In$_2$PAs in P4/mmm, No. 123 by PBEsol -> lowest optical phonon frequency at Γ (imaginary shown as negative) 35.25 1/cm
ZrVSe$_4$ in P2/m, No. 10, atomically thin sheet, 1 layer by r2SCAN+D3(BJ) -> magnetic moment per atom 0.19 μB per atom